DFT results

According to HSE06, ordered Ga1.5Al0.5O3 (space group No. 148) has a magnetic moment of 0.00 μB/atom.
According to r2SCAN+rVV10, BiCuSe2 (space group No. 227) has a magnetic moment of 0.00 μB/atom.
At the r2SCAN level, VCo (space group Pm-3m) shows a density of 7.57 g/cm³, an energy above competing phases of -48 meV/atom, a cohesive energy of 4.85 eV/atom and a states at Fermi level of 0.43 per eV per atom.
According to r2SCAN, YMgNi2 (space group No. 225) has a magnetic moment of 0.00 μB/atom.
According to r2SCAN+U, Ni5O8 (space group Imm2) has a theoretical band gap of 0.19 eV.
According to Boltzmann equation in r2SCAN, K3Na2AlGe2S8 (space group No. 1) has a mean width of the phonons, as a share of their frequency, at 300 K by the Boltzmann equation in r2SCAN of 15.69 %.
At the HSE06 level, AgCuAl2S4 (space group I-42m) shows a magnetic moment of 0.00 μB/atom.
At the r2SCAN+U, with HSE06's ε∞ level, Be18Al3CrO24 (space group P-31m) shows a highest vibration at Γ, with the longitudinal shift of 1098 cm⁻¹ and a width of negative permittivity between 770 and 1250 cm⁻¹ of 248 cm⁻¹.
According to r2SCAN, the Fe2Pd(1 0 1) surface (space group No. 71) has a surface energy of 2.00 J/m2.
At the r2SCAN level, β-PrZnPO (space group No. 166) shows a density of 5.79 g/cm³ and an energy above competing phases of -100 meV/atom.
At the r2SCAN level, Ca7LaPt2 (space group No. 12) (wavelength: 633, thickness: 10) shows a least plasma energy over polarisations of 1.79 eV, a ratio of the second-greatest to the greatest of the three principal plasma energies of 0.79, a reflectance at 633 nm of 71 %, a plasmonic quality −ε1/ε2 at 633 nm of 1.41, a lightness L* of 85 and a redness a* of 0.00.
According to r2SCAN, CaHgSi (space group No. 216) has a bulk modulus of 56 GPa.
According to r2SCAN+rVV10, LiAg3Te (space group P4/nmm) has a shear modulus of 14 GPa and a Young's modulus of 38 GPa.
According to r2SCAN, from the Fermi surface, Ta5ZnGe2 (space group No. 140) has a mean plasma frequency of 3.15 eV.
According to derived from displacements and Berry phases for the dielectric response (r2SCAN+U), MnTiO4 (space group No. 26) has a lowest polar vibration of 180 cm⁻¹.
According to HSE06, of the electrons alone, at long wavelengths, strontium metatantalate (SrTa2O6) (space group No. 12) has a birefringence of 0.164 and a refractive index of 1.853.